{"compound": "Ni₃Pd₅Ag₂Cu₂In₄", "space_group": "Cm, no. 8", "method": "SevenNet-0 (machine-learned potential)", "formation energy [eV/atom]": -0.20}
{"compound": "Y10Ge3Si3", "space_group": "P-62m", "system": "neutral Y vacancy (next to 3 Ge), 32-atom cell", "method": "DFT (PBEsol)", "density of states within about 0.4 eV of the Fermi level [states/eV per atom]": 0.702}
{"compound": "TiNbSi₂(010)", "space_group": "Immm, no. 71", "system": "film 4.5 angstroms in thickness", "method": "rev-vdW-DF2", "work function [eV]": 3.96}
{"compound": "TaSi3C2Ge2", "space_group": "Pm", "system": "neutral Cu interstitial, 32-atom cell", "method": "DFT (PBE)", "density of states within about 0.4 eV of the Fermi level [states/eV per atom]": 0.236}